Simulation summary

Calculations on an O atom (bonded to 3 In and 1 Zn; 2.95 Å from the defect) at interstitial H (charge -1; as a hydroxyl; nearest metals Zn at 2.5 Å, Ga at 2.7 Å, Ga at 2.8 Å, Zn at 2.8 Å and In at 2.9 Å) in amorphous InGaZnO4 cooled from the melt at 3 K/ps with LAK on r2SCAN geometries (remark: such values missed their lab check; a learned potential made the glass; metals trap two of the electrons, and in HSE06 such forms are almost never as stable as charge +1; the sign means little, as η is near 1) yield a quadrupole coupling C_Q of ¹⁷O of 1.29 MHz.
Calculations on an O atom (bonded to 3 In and 1 Ga; 3.54 Å from the defect) at interstitial H (charge -1; as a hydroxyl; nearest metals In at 2.5 Å, In at 2.7 Å, Zn at 2.8 Å, Zn at 2.8 Å and In at 2.9 Å) in amorphous InGaZnO_x (In/Ga/Zn molar ratio 2/1/1) with r²SCAN (remark: such values missed their lab check; a learned potential made the glass; the structure isn't a minimum in HSE06; metals trap two of the electrons, and in HSE06 such forms are almost never as stable as charge +1; includes a lasting rearrangement of the glass) yield a quadrupole coupling C_Q of ¹⁷O of 2.92 MHz and a field-gradient asymmetry η of 0.85.